Simulation summary

With r2SCAN, we obtain for Mo(i) in alpha-alumina [No. 167] (overall spin moment 2 μB when the defect charge is +2, 1 μB when it is +1) a mass-weighted displacement ΔQ between the charge states (+2/+1) of 0.97 amu^½ Å and a largest displacement of an atom between the charge states (+2/+1) of 0.07 Å.
With harmonic transition-state theory on RPBE//rev-vdW-DF2, we obtain for the reaction CH2CHCHCH2* → CH2CHCCH2* + H* on Rh(211) precovered with 5.6 O per nm² (1.07 nm² cell) (remark: the layer rearranges into a higher form than its reference, and a lower one may exist; the search may have missed a lower arrangement of the layer; any barrier to entering the layer is left out) a log10 of the reaction probability per collision from the gas (300 °C, if the layer doesn't block it) of -8.1.
Calculations on Cd substituting for Ga at an a-type threading edge dislocation (TED) in gallium nitride [No. 186] (Burgers vector 1/3⟨11-20⟩, line along [0001], glide plane (1-100), core structure: 5/7 ring, one defect per 10.4 Å of line) with r2SCAN (remark: this method missed its lab check in Si) yield a binding energy to the dislocation (positive if they attract, Fermi level 1.14 eV above the valence band) of 1.54 eV and a binding energy to the dislocation (positive if they attract, Fermi level 1.99 eV above the valence band) of 1.40 eV.
With transition-state theory on rev-vdW-DF2 with r²SCAN+rVV10's prefactor, we obtain for a single Sn adatom on bare wurtzite ZnO(10-10) (remark: the same calculation in r2SCAN+rVV10 missed its lab check on barriers; the adatom is metastable, as it's lower once it enters or rearranges the surface; assumes that the spin changes freely along the path) a rate per path of hopping in the second easiest direction (25 °C) of 5.8e-13 s⁻¹, a rate per path of hopping in the second easiest direction (100 °C) of 7.1e-08 s⁻¹, a rate per path of hopping in the second easiest direction (250 °C) of 0.045 s⁻¹ and a rate per path of hopping in the second easiest direction (400 °C) of 75 s⁻¹.
Calculations on the band of the Si-O stretch of O bonded to Ru and Si (one mode per cell) at the reacting site after the step O-Ru(C5H5)* + H2O + H2O → O-Ru(OH)* + CpH + H2O (earlier: RuCp2 binds at O-H and loses Cp as CpH) on low-cristobalite SiO2(101) (single-silanol coverage: 4.9 nm⁻²) (cell area 1.6 nm²) with PBEsol (remark: such values missed their lab check in r2SCAN+rVV10; the product may have lower forms) yield a harmonic wavenumber of 1008 cm-1.
Calculations on an O atom (bonded to 1 In and 2 Ga; 2.73 Å from the defect) at an O vacancy with one H 3.4 Å away (charge -1; as H on metal; the missing O was bonded to 2 In, 1 Ga and 1 Zn; the metals nearest to the vacant site are In at 1.9 Å, In at 1.9 Å, In at 2.5 Å, Zn at 2.5 Å and Ga at 3.3 Å) in amorphous InGaZnO_x (In/Ga/Zn molar ratio 3/1/1) with r2SCAN (remark: not checked against measurements; a learned potential made the glass; metals trap two of the electrons, and in HSE06 such forms are almost never as stable as charge +1; without the cell's charged background, about 0.2 eV higher per unit of positive charge; with the core hole its sign may differ) yield an initial-state O 1s binding-energy shift (relative to its element's mean in the defect-free film) of -0.43 eV and an initial-state O 1s binding-energy shift (relative to the same atom without the defect) of -0.27 eV.
With HSE06, we obtain for Cr on La's site in hexagonal La2O3 [P-3m1] (charge -2, spin 5/2, about C1 symmetry, nucleus: Cr with 2 O at 2.03 Å, part of the defect and with the most spin) (remark: transition-metal guests' couplings missed their lab check; this charge is never the stable one; the ground state is unsure; the orbital term is left out, and may be large) a principal ⁵³Cr hyperfine value (smallest in size) of -17.6 MHz, a principal ⁵³Cr hyperfine value (middle in size) of -18.9 MHz, a principal ⁵³Cr hyperfine value (largest in size) of -20.9 MHz and a core-polarization part of the isotropic ⁵³Cr hyperfine coupling of 45.7 MHz.
With transition-state theory on r²SCAN+rVV10, we obtain for a lone W adatom at a square-microfaceted A step on Mg(0001) (remark: this method missed its lab check on barriers; the adatom is metastable, as it's lower once it enters or rearranges the surface) a rate per path of hopping along the step's foot (25 °C) of 28000 s⁻¹, a rate per path of hopping along the step's foot (100 °C) of 1.1e+06 s⁻¹, a rate per path of hopping along the step's foot (250 °C) of 6.7e+07 s⁻¹ and a rate per path of hopping along the step's foot (400 °C) of 6.6e+08 s⁻¹.
With PBEsol on HSE06 geometries, we obtain for La(Hf)–Al(Hf) in ordered Hf0.5Zr0.5O2 [No. 7] (polar orthorhombic phase, Hf and Zr in alternate (001) planes, charge -1, spin 1/2, about C1 symmetry, nucleus: O with 2 Hf at 2.05 to 2.13 Å and 1 Zr at 2.17 Å, 4.86 Å from the atom with the most spin) (remark: this charge is never the stable one) an isotropic ¹⁷O hyperfine coupling a of -3.30 MHz, an axial ¹⁷O hyperfine coupling b (A∥ = a + 2b) of -5.97 MHz, a quadrupole coupling eQVzz/h of ¹⁷O of 0.83 MHz and a net spin on the atom (in its Voronoi cell) of 0.037 electrons.
With r²SCAN+rVV10, we obtain for a ferroelectric Pca2_1 Hf0.5Zr0.5O2(111) film sandwiched between Ru(0001) electrodes under short-circuit conditions (6 cation planes thick, ordered alloy, hcp Ru strained to fit the film, abrupt single-domain model, polarization counted from cubic fluorite, with Mo in place of the metal of the electrode's first plane at its top interface, polarized away from the top interface, planes counted from the interface that the polarization points away from) (remark: not checked against measurements) an out-of-plane polar cation-anion offset in cation plane 1 of 0.23 Å, an out-of-plane polar cation-anion offset in cation plane 2 of 0.21 Å, an out-of-plane polar cation-anion offset in cation plane 3 of 0.21 Å, an out-of-plane polar cation-anion offset in cation plane 4 of 0.21 Å, an out-of-plane polar cation-anion offset in cation plane 5 of 0.21 Å and an out-of-plane polar cation-anion offset in cation plane 6 of 0.26 Å.
Calculations on N(O)–N(O) in monoclinic hafnium oxide [No. 14] (4-fold Hf-coordinated O site (mean distance 2.20 Å) and 4-fold Hf-coordinated O site (mean distance 2.20 Å), total magnetic moment 0 μB for q = 0 and 1 μB for q = -1, metastable configuration for q = 0) with r2SCAN (remark: one charge is never the lowest (negative U); a lower electronic state was found; the carrier changes its orbital on the way; such barriers missed their lab check, and real ones can be far lower) yield a Marcus capture barrier (electron capture at charge 0) of 0.02 eV.
Calculations on 4L GaS (AbbA/CaaC/AccA/CaaC) (anion positions in capital letters, lowest atomic plane first) with rev-vdW-DF2 (remark: not checked against measurements) yield a valence band maximum relative to the vacuum above of -5.930 eV and a conduction band minimum relative to the vacuum above of -4.167 eV.